Crystal & Symmetry & Functional & Result \\
\hline
Cu2MgSiTe4 & I-42m & r2SCAN+rVV10 & electron effective mass in the ab plane 0.34 m0; electron effective mass along [001] 0.57 m0 \\
SnAs$_2$Se$_4$ & R$\bar{3}$m, no. 166 & r2SCAN+rVV10 & electron effective mass in the ab plane 0.13 m0; electron effective mass along [001] 0.90 m0 \\
La$_4$Cu$_2$ZnMoO$_{12}$ & C2/m, no. 12 & DFT (r2SCAN) & electron effective mass along b 41 m0; electron effective mass along a direction 5° from [101] 42 m0 \\
TlH2PO4 & P21/c & DFT (r2SCAN) & electron effective mass along b 0.48 m0; m$_e$*[100] 1.0 m0 \\
RhS$_2$O$_6$F$_2$ & P$\bar{1}$, no. 2 & r2SCAN+rVV10 & effective mass m$_n$* for electrons 12° away from the a axis 7.9 m0; electron effective mass along a direction 11° from [111] 13 m0 \\
Rb2PbW3O12 & R-3m & DFT (r2SCAN) & electron effective mass in the ab plane 2.5 m0; electron effective mass along [001] 2.1 m0 \\
Ra(OH)2·H2O & P21/m & DFT (r2SCAN) & electron effective mass m* along a direction tilted 17° from the reciprocal axis a* 0.44 m0; effective mass of electrons in the plane perpendicular to that direction 0.42 m0 \\
Na$_2$Ca(CO$_3$)$_2$ & R$\bar{3}$, no. 148 & DFT (r2SCAN) & electron effective mass in the ab plane 0.95 m0; electron effective mass along [001] 4.6 m0 \\
C$_8$H$_7$BrN$_4$ & Pca2$_1$, no. 29 & r2SCAN+rVV10 & electron effective mass along b 3.6 m0; m$_e$*[100] 7.0 m0; electron effective mass along [001] 16 m0 \\
RbScCr$_2$O$_8$ & C2/m, no. 12 & DFT (r2SCAN) & electron effective mass along b 1.1 m0; conduction-band effective mass along the bc-plane normal 1.6 m0; electron effective mass along [001] 8.5 m0 \\
CaSn2S5 & P-1 & r2SCAN+rVV10 & electron effective mass at 20° from the normal to the ac plane 0.25 m0; electron effective mass along a direction 13° from [1$\bar{1}$$\bar{1}$] 0.39 m0; electron effective mass along a direction 15° from [101] 0.49 m0 \\
TlTmSe$_2$ & R$\bar{3}$m, no. 166 & r2SCAN+rVV10 & electron effective mass in the ab plane 1.1 m0; electron effective mass along [001] 0.62 m0 \\
CuAu-ordered GaAs$_{0.5}$P$_{0.5}$ & - & DFT (r2SCAN) & electron effective mass in the ab plane 0.41 m0; electron effective mass along [001] 0.24 m0 \\
Ca3C3Br2 & Cmcm & DFT (r2SCAN) & electron effective mass along [001] 0.40 m0; electron effective mass along b 0.69 m0; m$_e$*[100] 1.3 m0 \\
RbTaWO$_6$ & Ima2, no. 46 & DFT (r2SCAN) & electron effective mass along [001] 1.4 m0; m$_e$*[100] 2.0 m0; electron effective mass along b 3.6 m0 \\
BaNb$_3$O$_7$N & Cm, no. 8 & DFT (r2SCAN) & electron effective mass along b 0.54 m0; electron effective mass along [001] 1.7 m0 \\